DFT results

## thermal ALD of Mo on Mo(321) using CpMo(CO)2(NO) followed by N$_{2}$H$_{4}$, doses: 10 Pa for 2 s then 100 Pa for 10 s, with 5 s purges
a mean-field microkinetic model on RPBE//rev-vdW-DF2 (worse than guessing on published processes) results
remark: this model missed its lab check; every site acts as a step edge in the model; the model has no sink for the precursor's carbon, so any that stays limits growth; saturation is unsure, as dense layers rebuild the surface; no growth of Mo, with solid Mo2C favoured; that may be false, as this functional puts deposition too far uphill
net growth per cycle of molybdenum at a deposition temperature of 400 °C: 0.068 atoms/nm²